crystal	symmetry	case	theory	result
hexagonal Ti₄InN₂S	P6̄m2, No. 187	+2.4% biaxial strain in the (11-20) plane, other dimensions held	DFT-r2SCAN	mean nearest-neighbour (NN) spacing 2.283 Å; distance from titanium to the closest atom in its first coordination shell 2.094 Å; maximum first-shell Ti–neighbour separation r_max 2.171 Å
trigonal Au₄Ga₄Se₇Te	P3m1, No. 156	on the lattice of In4Ga4Se7Te	r2SCAN+D3(BJ)	mean nearest-neighbour (NN) spacing 2.474 Å; ⟨dNN⟩ (Au site, 4-fold coordination) 2.449 Å